Simulation summary

trigonal Pb₂CdSSe₂ [P3̄m1] by DFT-HSE06 => ΔHf -0.58 eV atom⁻¹
cubic CuPt₃Al₈ [Pm3̄m] by MACE-MPA-0 (machine-learned potential) => ΔHf -0.72 eV atom⁻¹
tetragonal CaPdSn [P4/nmm] by DFT-HSE06 => ΔHf -0.81 eV atom⁻¹
orthorhombic TiSSe [Pmn2₁] by rVV10 => ΔHf -1.26 eV atom⁻¹
cubic Y₃HfO [Pm3̄m] by DFT (LDA) => ΔHf -1.25 eV atom⁻¹
tetragonal AgCuZnSiTe₄ [I4̄] by DFT-PBEsol => ΔHf -0.12 eV atom⁻¹
Y2AuCu3 [P4mm] by DFT-PBEsol => ΔHf -0.33 eV atom⁻¹
YZrSnC [P63mc] by MACE-MPA-0 (machine-learned potential) => ΔHf -0.67 eV atom⁻¹
AgAu3Al4 [I4mm] by PET-OMAD-S (machine-learned potential) => ΔHf -0.33 eV atom⁻¹
tetragonal AgMgSbO₄ [I4̄] by DFT-PBEsol => ΔHf -1.32 eV atom⁻¹
CaCu2Sn2 [C2/m] by rVV10 => ΔHf -0.30 eV atom⁻¹
tetragonal NbTi₂AlB [P4/mmm] by PET-MAD-S 1.6 (machine-learned potential) => ΔHf -0.37 eV atom⁻¹
monoclinic MgZnS₂ [Cm] by DFT (LDA) (remark: doubtful: it includes the strain energy of another functional's geometry) => ΔHf -1.19 eV atom⁻¹
hexagonal ZrNiP [P6̄m2] by DFT-HSE06 (remark: doubtful: it includes the strain energy of another functional's geometry) => ΔHf -1.30 eV atom⁻¹
cubic TiRhCuAl [F4̄3m] by DFT-PBEsol => ΔHf -0.63 eV atom⁻¹
orthorhombic NbSbS [Immm] by PET-MAD-S 1.6 (machine-learned potential) => ΔHf -0.54 eV atom⁻¹
orthorhombic Cs₄K₂Rb₂Se₃S [Fmm2] by DFT-PBEsol => ΔHf -1.06 eV atom⁻¹
Mg2SiTeSe3 [Cm] by SevenNet-0 (machine-learned potential) => ΔHf -0.80 eV atom⁻¹
L11 PdAg by DFT-HSE06 (remark: doubtful: it includes the strain energy of another functional's geometry) => ΔHf -0.12 eV atom⁻¹
trigonal SnTiSe₂Te₂ [P3m1] by rev-vdW-DF2 => ΔHf -0.52 eV atom⁻¹
NaGeSb [P63mc] by DFT-PBEsol => ΔHf -0.18 eV atom⁻¹
trigonal Ru₂Al₂Ge [P3̄m1] by DFT-r2SCAN => ΔHf -0.41 eV atom⁻¹
tetragonal Na₂KPS₄ [I4̄2m] by DFT-r2SCAN => ΔHf -1.11 eV atom⁻¹
YOs2Al2B [P4/mmm] by optB88-vdW => ΔHf -0.52 eV atom⁻¹
tetragonal AuGaI₄ [I4̄] by SOGGA => ΔHf -0.49 eV atom⁻¹
tetragonal CsRb₃Mg₄Bi₄ [I4mm] by MACE-MPA-0 (machine-learned potential) => ΔHf -0.46 eV atom⁻¹
Pd2SiGe2 [Cm] by BLYP (remark: doubtful: it includes the strain energy of another functional's geometry) => ΔHf -0.04 eV atom⁻¹
TiMo3S5Te3 [P3m1] by GAM (remark: doubtful: it includes the strain energy of another functional's geometry) => ΔHf -0.30 eV atom⁻¹
Cd2Zn2Se3Te [R3m] by DFT (LDA) => ΔHf -0.52 eV atom⁻¹
cubic antiperovskite Ca₃AuN by DFT-PBEsol => ΔHf -0.80 eV atom⁻¹
tetragonal Mg₂Ti₂Au₂AgZn [P4̄m2] by PET-MAD-S 1.6 (machine-learned potential) => ΔHf -0.29 eV atom⁻¹
hexagonal NbVN₂ [P6̄] by DFT-HSE06 (remark: doubtful: it includes the strain energy of another functional's geometry) => ΔHf -1.24 eV atom⁻¹